{"formula": "LaY3Pt2", "sg": "Pmc21", "xc": "r2SCAN", "occupation n_5d per La atom": 2.3, "occupied La 5d band centre relative to EF [eV]": -1.89, "occupation n_4f per La atom": 0.2, "occupied La 4f band centre relative to EF [eV]": -2.05, "occupation n_4d per Y atom": 2.0, "occupied Y 4d band centre relative to EF [eV]": -1.92}
{"formula": "Nb6PtSb", "sg": "Pm-3", "xc": "r2SCAN", "occupation n_5p per Sb atom": 3.3, "occupied Sb 5p band centre relative to EF [eV]": -4.54}
{"formula": "Zr2Au3", "sg": "P4/nmm", "xc": "r2SCAN", "occupation n_4d per Zr atom": 3.1, "occupied Zr 4d band centre relative to EF [eV]": -2.36, "occupation n_5d per Au atom": 9.6, "occupied Au 5d band centre relative to EF [eV]": -5.25}
{"formula": "Ca3CuRhO6", "sg": "C2/c", "xc": "r2SCAN", "occupation n_3d per Cu atom": 9.2, "occupied Cu 3d band centre relative to the VBM [eV]": -2.84, "occupation n_4d per Rh atom": 7.0, "occupied Rh 4d band centre relative to the VBM [eV]": -3.52, "occupation n_2p per O atom": 5.2, "occupied O 2p band centre relative to the VBM [eV]": -3.28}
{"formula": "CaBi4", "sg": "C2/c", "xc": "r2SCAN+rVV10", "occupation n_6s per Bi atom": 1.9, "occupied Bi 6s band centre relative to EF [eV]": -10.90, "occupation n_6p per Bi atom": 3.4, "occupied Bi 6p band centre relative to EF [eV]": -2.66}
{"formula": "Y3In3ZrSe8", "sg": "R-3m", "xc": "r2SCAN+rVV10", "occupation n_4d per Y atom": 1.8, "occupation n_5s per In atom": 1.8, "occupied In 5s band centre relative to the VBM [eV]": -3.78, "occupation n_5p per In atom": 1.0, "occupation n_4d per Zr atom": 2.6, "occupation n_4p per Se atom": 4.6}
{"formula": "InO(OH)", "sg": "Pmn21", "xc": "r2SCAN", "occupation n_1s per H atom": 0.3, "occupied H 1s band centre relative to the VBM [eV]": -5.47}
{"formula": "Y2Ni3RhSi4", "sg": "P-4m2", "xc": "r2SCAN", "occupation n_3p per Si atom": 3.0, "occupied Si 3p band centre relative to EF [eV]": -3.80}
{"formula": "Cs3AcAs2O6", "sg": "P-3m1", "xc": "r2SCAN", "occupation n_5p per Cs atom": 5.9, "occupied Cs 5p band centre relative to the VBM [eV]": -7.68, "occupation n_6d per Ac atom": 1.3, "occupied Ac 6d band centre relative to the VBM [eV]": -3.48, "occupation n_5f per Ac atom": 0.5, "occupied Ac 5f band centre relative to the VBM [eV]": -2.69}
{"formula": "TlH2F3", "sg": "C2/c", "xc": "r2SCAN", "occupation n_6s per Tl atom": 1.9, "occupied Tl 6s band centre relative to the VBM [eV]": -1.62, "occupation n_6p per Tl atom": 0.4, "occupied Tl 6p band centre relative to the VBM [eV]": -3.14, "occupation n_1s per H atom": 0.3, "occupied H 1s band centre relative to the VBM [eV]": -6.47}
{"formula": "Ac2MnIrO8", "sg": "P-1", "xc": "r2SCAN+U", "occupation n_5d per Ir atom": 6.1, "occupied Ir 5d band centre relative to the VBM [eV]": -4.74, "occupation n_2p per O atom": 4.7, "occupied O 2p band centre relative to the VBM [eV]": -2.99}
{"formula": "LiBiCdF6", "sg": "P-31c", "xc": "r2SCAN", "occupation n_2p per F atom": 5.7, "occupied F 2p band centre relative to the VBM [eV]": -2.75}